{"formula": "a-GaZnO (Ga:Zn = 2:1)", "case": "Ga atom (neighbours O at 1.78, 1.85, 1.86 and 1.90 Å; nearest metal Ga at 2.85 Å), sample 7, generated by quenching, no defect introduced", "xc": "HSE06 ΔSCF on r2SCAN geometries", "remark": "not checked against measurements; a learned potential made the glass", "core-level Ga 2p binding-energy shift (relative to its element's mean in the defect-free film) [eV]": -0.02}
{"formula": "amorphous Al2O3/amorphous InGaZn4O7 heterostructure", "case": "Ga atom (bonded to 5 O at 1.88 to 2.02 Å; bonded to the added O; 0.3 Å into the amorphous InGaZn4O7 from the interface) at interstitial O (charge -2; 0.6 Å into the amorphous Al2O3 from the interface) in a stack", "xc": "r2SCAN ΔSCF on HSE06 geometries", "remark": "atoms' shifts narrowly missed their lab check; one small model of the interface; includes a wider rearrangement of the stack", "core-level Ga 2p binding-energy shift (relative to the mean line inside the amorphous InGaZn4O7 without the defect) [eV]": -0.68}
{"formula": "amorphous In-Ga-Zn oxide (In:Ga:Zn = 2:3:1)", "case": "Ga atom (with a share of the trapped electrons; neighbours O at 1.92, 1.92 and 1.93 Å; nearest metal Zn at 2.54 Å; 1.42 Å from the defect) at an O vacancy with one H 2.5 Å away (charge -1; as H on metal; the missing O was bonded to 2 Ga and 1 Zn; the metals nearest to the vacant site are Ga at 1.4 Å, Zn at 1.6 Å, Ga at 2.9 Å, Ga at 3.4 Å and Zn at 3.4 Å)", "xc": "HSE06 ΔSCF on r2SCAN geometries", "remark": "not checked against measurements; a learned potential made the glass; metals trap two of the electrons, and in HSE06 such forms are almost never as stable as charge +1; without the cell's charged background, about 0.2 eV higher per unit of positive charge", "core-level Ga 2p binding-energy shift (relative to its element's mean in the defect-free film) [eV]": -0.80}
{"formula": "amorphous InGaZnO4 of low density (5.53 g/cm³)", "case": "nearest metal to an H on metal at interstitial H (charge -1)", "xc": "LAK ΔSCF on r2SCAN geometries", "remark": "not checked against measurements; a learned potential made the glass; without the cell's charged background, about 0.2 eV higher per unit of positive charge; most sites include a lasting rearrangement of the glass; most sites probably have a lower form", "core-level Ga 2p binding-energy shift (relative to its element's mean in the defect-free film, mean over 8 sites where that is Ga) [eV]": -0.13, "core-level Ga 2p binding-energy shift (relative to its element's mean in the defect-free film, lowest of 8 sites where that is Ga) [eV]": -0.43, "core-level Ga 2p binding-energy shift (relative to its element's mean in the defect-free film, highest of 8 sites where that is Ga) [eV]": 0.20, "core-level Ga 2p binding-energy shift (relative to its element's mean in the defect-free film, mean over the 4 sites where it's bonded to 3 O and 1 H) [eV]": -0.06}